DFT results

formula  case  method  mean Cu-Cl bond length between added atoms and the substrate [Å]
face-centered cubic Cu(111) with one adsorbed Cl atom in each surface cell  surface area per cell: 89 Å²  r2SCAN meta-GGA  2.36